AgPtTa₃W₃ (Pmmm, no. 47), -2.25% biaxial strain in the (001) plane by DFT-r2SCAN -> density of states within about 0.2 eV of the Fermi level 0.765 states/eV per atom, mean in-plane stress, positive in tension -9.228 GPa
ilmenite FeTiO₃ (R3̄, no. 148), +3% biaxial strain in the (0001) plane by DFT-PBE -> lattice constant a 5.243 Å, lattice constant c 13.67 Å, density 4.643 g/cm³, mean distance to the nearest neighbour 1.965 Å, shortest distance from Ti to its first shell of neighbours 1.934 Å, longest distance from Ti to its first shell of neighbours 2.115 Å [experiment: unstrained FeTiO3 (ilmenite, R-3): a = 5.093, c = 14.055 Å (298 K, X-ray diffraction), density = 4.8 g/cm³ (average for mineral)]
Rh (Fm-3m), at 10 GPa by DFT-r2SCAN -> lattice constant a 3.763 Å, density 12.82 g/cm³, mean distance to the nearest neighbour 2.661 Å, shortest distance from Rh to its first shell of neighbours 2.661 Å, longest distance from Rh to its first shell of neighbours 2.661 Å, change in volume -3.215 % [experiment: Rh (ccp, Fm-3m) at ambient pressure: density = 12.41 g/cm³ (293 K); Rh (fcc, Fm-3m) at ambient pressure: a = 3.803 Å (298 K)]
PbCsClBr₂ (P4/mmm, no. 123), -1.5% uniaxial strain along [100] by DFT (LDA) -> volume 37.2 Å³/atom
ordered Si₀.₅Ge₀.₅ (R3̄m, no. 166), +1% uniaxial strain along [0001] by DFT-r2SCAN -> hole mass (harmonic mean over directions) 0.164 m_e
ordered In₀.₅Al₀.₅N (P3m1, no. 156), -1% uniaxial strain along [0001] by DFT-PBE -> theoretical band gap 0.95 eV [experiment: In0.5Al0.5N (alloy, wurtzite, P63mc): optical gap = 2.56 eV (film, sputtered on sapphire, degenerate n-type 10^20-10^21 cm-3, Burstein-Moss shifted)]
rhombohedral silver antimony telluride by PBEsol+D3(BJ) -> density of states within about 0.2 eV of the Fermi level 0.245 states/eV per atom
PbSi₅C₂Ge₄ (Pm, no. 6) by DFT-PBEsol -> density of states within about 0.4 eV of the Fermi level 0.228 states/eV per atom